Calculated properties

When Ni(CH₂CHCH₂)₂ on Al-terminated Ni₂Al₃(10-11) is calculated with rev-vdW-DF2 (remark: some starts fell apart, so it may be short-lived), the minimum adsorbate–surface Ni–Al distance is 2.33 Å, the minimum adsorbate–surface C–Al distance is 2.08 Å, the d_max(Ni-C) within the adsorbate is 2.25 Å and the d_max(C-C) within the adsorbate is 1.47 Å.